## Pd2In (Pnma), (100) top surface, current in that plane and perpendicular to [010], single crystal with fully diffuse surfaces
r2SCAN + a Boltzmann size-effect model results
remark: not checked against measurements; its bulk resistivity comes from a calculation that missed its lab check
ρ(295 K) of a square wire, w = h = 5 nm: 19.7 μΩ cm
ρ(295 K) of a square wire, w = h = 10 nm: 13.5 μΩ cm
ρ(295 K) of a square wire, w = h = 20 nm: 10.3 μΩ cm